Calculated properties

BaAu2GaGe (space group I-4m2, #119) by SevenNet-0 (machine-learned potential) -> frequency of the lowest Γ-point optical mode (negative values denote imaginary frequencies) 46.24 cm^-1
Ca2PdCuP2 (space group P-6m2) by HISS -> calculated bandgap energy 0.0 eV